Simulation summary

compound	space group	system	functional	remark	result
HfZrO4	Pc	Y on Zr's site, net spin 2 μB at charge +1 and 1 μB at charge 0	r2SCAN	the same atoms are lower as another defect; one charge would lose its carrier to a band; such energies were too low in their lab check	E_em^vert (e⁻ capture, initial q = +1) 3.80 eV
Nb₄N₃	I4/mmm, No. 139	Re at the Nb position, lowest-energy inequivalent site, rich limits bounded by the elemental phases or spontaneous vacancy formation, competing compounds not considered	optB86b-vdW on r2SCAN geometries	not checked against measurements	Re impurity formation energy in the Nb-rich limit, referenced to bulk Re 2.06 eV; Re impurity formation energy in the N-rich limit, referenced to bulk Re 0.05 eV
CH₃CH₂CH₂C/Ni₂Al₃(101̄1) (Al-terminated)	-	-	RPBE//rev-vdW-DF2	the same calculation in rev-vdW-DF2 missed its lab check	ΔE_form (ref. CH₄(g) and H₂(g)) 3.10 eV
Ge atom dissolved interstitially in amorphous Ta₃N₅	-	charge state +2, E_F at midgap, averaged over the lowest-energy site of each cell	r2SCAN+rVV10 on r2SCAN geometries	not checked against measurements; a learned potential made the glass; charge or spin leaves the guest in some cells	heat of solution relative to bulk Ge -0.91 eV; solution energy referenced to the isolated Ge atom -4.97 eV
a regular Al-Sn bond near the interface of amorphous Al2O3 on SnO(001)	-	0.7 Å into the SnO from interface 1, total charge 0, reaction: Al-Sn + HF → Al-F + H-Sn	r2SCAN+rVV10	one path at one site in one model; may include a change elsewhere in the stack; the end differs between HSE06 and r2SCAN; not checked against measurements	ΔE_FS vs. neutral site + HF(g) -0.47 eV
SiH₃SiH₂ adsorbed on the Si-terminated Mo₃Si(110) surface pre-covered by 5.9 I nm⁻²	-	slab cell with a surface area of 1.35 nm²	rev-vdW-DF2	this method missed its lab check on clean surfaces; an adsorbate has partly split	change in adsorbate binding energy from the clean surface (positive = weakened, negative = strengthened) 1.93 eV
adsorbate-free β-Ga₂O₃(010)	-	reaction Ga* + iPrOH(g) → Ga(OiPr)* + H* (on O) at a top Ga atom (originally bonded to 3 O), 1.37 nm² slab cell	r2SCAN+rVV10	not checked against measurements; a state may be metastable; the surface is metastable, as it has a lower form	ΔE_uptake of the ligand -3.21 eV
reaction of adsorbed H₂ with adsorbed I to give adsorbed HI and adsorbed H on the (100) surface of HfN terminated by both Hf and N	-	-	rev-vdW-DF2	this method missed its lab check; freeing the products takes more than this barrier; the path's real top is probably higher; only an estimate, as no saddle converged; a reactant or product has no intact minimum	E_a relative to separately adsorbed reactants 1.96 eV